Simulation summary

crystal & symmetry & system & method & d$_{min}$(P–P) [Å] \\
\hline
Mg$_8$PSe$_7$ & Cm, #8 & far pair & HSE06 & 5.819 \\